According to HSE06, Sn hopping between interstitial positions in monoclinic hafnium oxide (+4 charge state) (remark: this method missed its lab check) has an energy barrier for diffusion within the (-1 0 2) plane of 2.49 eV. According to DD-RSH-CAM, the Ag vacancy in stannite-type silver zinc tin sulfide (remark: further charges may be stable) has a (+/-) defect level above the top of the valence band of 0.40 eV and a (+/-) defect level below the bottom of the conduction band of 1.38 eV. According to r²SCAN with HSE06 band edges, antisite Ge on the Al sublattice in ZnAl2GeN4 (space group I-42m) has a (+/0) defect level above the top of the valence band of 4.18 eV and a (+/0) defect level below the bottom of the conduction band of 0.05 eV. At the r²SCAN with HSE06 band edges level, Ce on the Hf site in cubic hafnium(IV) nitride (space group I-43d) (in equilibrium with the phases into which the crystal would decompose) shows an E_f(q = 0, EF = E_VBM) of 2.24 eV, an E_f(q = -1, EF = E_VBM) of 4.20 eV and an E_f(q = -2, EF = E_VBM) of 7.11 eV.